Calculated properties

Calculations on YZnSn(101̄4) surface (P6₃/mmc, #194) with r2SCAN (remark: on (10−14), next to Y and Zn) yield a dissociative chemisorption energy of CH₄ with fragments on neighbouring sites at the r²SCAN level of -0.73 eV.

With r2SCAN, we obtain for Sc₂MgN (R3̄m, #166) a bulk modulus of 80 GPa.

With r2SCAN, we obtain for KBiSe2 (R-3m) a ΔHf of -0.9 eV/atom.

Calculations on ScHfSn (P6₃/mmc, #194) with r2SCAN yield an E_surf for the lowest-energy termination of the most easily formed face of 1.10 J/m² and a WF of the most easily formed facet in its most stable termination of 3.51 eV.

Calculations on Cu2Al2TeSe3 (C2) with r2SCAN yield a bulk modulus of 67 GPa.

Calculations on Ba₂Cu₂HfS₅ (C2/m, #12) with DD-r2SCANH with spin-orbit coupling yield a DD-r²SCANH Eg(min. direct) − Eg(fundamental) of 0.29 eV.

With r2SCAN, we obtain for LuPt2Ge (Cmcm) a bulk modulus of 164 GPa.

With r2SCAN+rVV10, we obtain for Cu₁₆Hg₇RhSi₈Te₂₄S₈ (Cm, #8) a maximum magnetic moment on an individual atom of 0.50 μ_B, a spontaneous magnetization of 0.00 T and an energy change from FM to the most stable non-FM ordering of -6 meV per magnetic atom.

With r2SCAN+rVV10, we obtain for the (0001) surface of Ba5V3O12F (P63/m) an E_vac − E_CBM (semilocal DFT) of 1.26 eV and an E_vac − E_VBM (semilocal DFT) of 5.71 eV.

With r2SCAN, we obtain for a neutral Cu monovacancy in NaCuHfSe₃ (Pnma, #62) (Cu-rich growth conditions) a defect formation enthalpy ΔHf of 0.5 eV.

Calculations on CrB-type HfPt(0 1 0) surface with r2SCAN yield a specific surface energy of 1.9 J/m².

Calculations on Pr₂Al₂Ge(0 1 0) surface (Cmcm, #63) with r2SCAN yield a vacuum work function of 2.3 eV.

With LDA, we obtain for Ta₂Cr (I4/mmm, #139) a cell volume per atom of 15 Å^3/atom.

With r2SCAN, we obtain for the (10-14) surface of ScInF6 (R-3) a specific surface energy of 0.9 J/m².

Calculations on YPtSn (P6̄2m, #189) with r2SCAN yield an average formation energy E_f for a vacancy set of 1.67 eV.

Calculations on CuHgSe₂ (I4̄2d, #122) with r2SCAN+rVV10 yield a magnetic moment per atom of 0.0 Bohr magnetons per atom.

Calculations on CuPbAs (P4/nmm) with r2SCAN yield a theoretical density of 8.97 g/cm^3, a decomposition energy ΔEd (compound minus competing phases) of 90 meV per atom, an energy of cohesion of 3.17 eV/atom and a N(EF) of 0.25 per eV per atom.

Calculations on KBe₄P₃ (P4/mmm, #123) with DD-RSH-CAM yield a calculated electronic band gap of 1.5 eV.

Calculations on SrCd₃O₄ (Pm3̄m, #221) with r2SCAN+rVV10 yield a calculated electronic band gap of 0.2 eV.

Calculations on Hf₃FeN (Cmcm, #63) with r2SCAN, for its lowest face yield a γs of 1.96 J/m² and a WF of 3.91 eV.

With a calculation of effective masses (r2SCAN on HSE06's structure, without spin-orbit coupling), we obtain for Al4SiC4 (P63mc) a m*e along the lightest axis of 0.30 m_e, a maximum directional electron effective mass of 0.50 m_e, an electron density-of-states effective mass of 0.77 m_e, a CB to CB+1 separation ΔE at the CBM k-point of 0.27 eV, a minimum energy separation to the next conduction band for states near the CBM of 0.09 eV and an absolute CBM offset between spin channels of 0.00 eV.

With r2SCAN, we obtain for Mo₃Al₈ (C2/m, #12) a cell volume per atom of 15 Å^3/atom.

Calculations on CuHg₂InS₄ (Pmn2₁, #31) with HSE06 yield a calculated lowest direct bandgap of 0.75 eV.

Calculations on Hf₄Bi₃Te (P4mm, #99) with r2SCAN+rVV10 yield a theoretical density of 11.77 g/cm^3, a decomposition energy ΔEd (compound minus competing phases) of 1 meV per atom, an energy of cohesion of 5.03 eV/atom and a N(EF) of 0.40 per eV per atom.